r²SCAN+D3(BJ) predicts that Janus SnSSe (space group P3m1, No. 156) (ε_biax = -1.2% in the (0001) plane) has an average electronic part of the relative permittivity of 8.656.